DFT results

Calculations on interstitial C in Hf2InN (P63/mmc) with DFT-r2SCAN yield a lattice volume expansion due to a single carbon interstitial of 14.7 Å3 and a change in total magnetic moment of the cell on adding one C atom of 0.00 Bohr magnetons. Calculations on dicalcium silicate (#227) with HSE06 with spin-orbit coupling where it matters, over all directions yield an electron band mass of 0.62 m_0.